First-principles data

| formula | space group | functional | remark | calculated band gap [eV] | experiment |
|---|---|---|---|---|---|
| Rb3ThU2O9 | P3m1 | r2SCAN+U | - | 1.42 | - |
| potassium tetrafluoroaurate | I4/mcm | GW (G0W0 from r2SCAN) | - | 6.93 | - |
| BiCmBr$_{6}$ | C2 | r2SCAN+rVV10 | - | 3.33 | - |
| NpCuBiO$_{6}$ | P$\bar{3}$1c | HSE06 | - | 1.56 | - |
| AgAlTeS | I212121 | HSE06 | - | 1.91 | - |
| cadmium sulfide | Pmmn | r2SCAN+rVV10 | - | 1.58 | CdS (wurtzite, P63mc): band gap = 2.45 eV |
| Y2Ga3Ge | Pmm2 | r2SCAN | - | 0.00 | - |
| Y$_{6}$Sb$_{3}$As$_{2}$Te | C2/m | r2SCAN+rVV10 | - | 0.00 | - |
| CuPrSi | P6$_{3}$/mmc | HSE06 | 4f levels left out | 0.00 | - |
| C$_{10}$H$_{20}$N$_{2}$O$_{3}$ | P1 | HSE06 | - | 6.53 | - |
| Mn$_{5}$CrP$_{6}$O$_{24}$ | P1 | HSE06 | - | 2.05 | - |
| NdPrO$_{2}$S | P3m1 | HSE06 | 4f levels left out | 3.93 | - |
| C$_{13}$H$_{8}$CuF$_{3}$N$_{2}$Se | C2/m | r2SCAN+rVV10 | - | 0.88 | - |
| hexagonal Bi2Ge2Te5 | P-3m1 | HSE06 | - | 0.98 | - |
| Sn$_{2}$GeS$_{4}$ | P2$_{1}$/m | HSE06 | - | 1.68 | - |
| Sr4NpN5 | I4 | r2SCAN | - | 0.92 | - |
| Pd$_{3}$Ag$_{2}$Te$_{8}$ | C2/m | HSE06 | - | 0.00 | - |
| CrTlGeCl$_{6}$ | P312 | HSE06 | - | 2.56 | - |
| Yb$_{2}$ZnS$_{2}$O$_{14}$Te$_{2}$ | P$\bar{1}$ | HSE06 | - | 4.47 | - |
| CoBaLiF$_{6}$ | P2$_{1}$/c | HSE06 | - | 4.39 | - |
| CrGaCoO$_{4}$ | P4$_{1}$22 | HSE06 | - | 3.94 | - |
| GaAu$_{5}$Sb | P4/mmm | r2SCAN | - | 0.00 | - |
| FeNi$_{2}$Se$_{6}$ | C2/m | HSE06 | - | 0.00 | - |
| Sr2CaAg6 | P6/mmm | r2SCAN | - | 0.00 | - |